Simulation summary

Q: What does DFT-r2SCAN give for YMgZn11 (C2/m)?
A: The interband ε2 (0.5 eV) is 73, the interband ε2 (0.75 eV) is 58, the interband ε2 (1 eV) is 54, the interband ε2 (1.25 eV) is 37, the interband ε2 (1.5 eV) is 36 and the interband ε2 (2 eV) is 40.

Q: What does r²SCAN shifted to the HSE06 gap give for TaMnRuSn (F-43m)?
A: The direct absorption at 589 nm is 8.0 per μm and the efficiency of an ideal solar cell 0.5 μm thick by direct absorption is 9.7 %.

Q: What does DFT-r2SCAN give for Mg5Pd2Sn2 (No. 64)?
A: The computed band gap is 0.00 eV.

Q: What does r²SCAN+rVV10 give for Cs3RbMg2Br8 (No. 164)?
A: The mean Bader basin volume (Cs) is 43.7 Å³, the mean Bader basin volume (Rb) is 25.9 Å³, the mean Bader basin volume (Mg) is 6.3 Å³ and the mean Bader basin volume (Br) is 48.6 Å³.